DFT results

BiAs (bismuth arsenide) (R3m, rhombohedral) by PET-OMAD-S (machine-learned potential) -> average volume per atom 27.4 Å3/atom